Calculated properties

- RbHgF2 (#6): r2SCAN + spin-orbit coupling r2SCAN-calculated gap including spin-orbit effects 2.45 eV
- CH7N3O4S (#14): r2SCAN + spin-orbit coupling r2SCAN-calculated gap including spin-orbit effects 6.16 eV
- alpha-Ga4GeO8: r2SCAN + spin-orbit coupling r2SCAN-calculated gap including spin-orbit effects 3.06 eV
- TlPd2S3 (P-3m1): r2SCAN + spin-orbit coupling r2SCAN-calculated gap including spin-orbit effects 0.68 eV